Calculated properties

compound	symmetry	functional	remark	E_mix (ref. HfIn2 and TaIn2, both P4/mmm) [meV atom⁻¹]
Hf3TaIn8	I4/mmm	rev-vdW-DF2	doubtful: it includes the strain energy of another functional's geometry	-0.389
HfTa3In8	I4/mmm	HSE03	doubtful	-2.427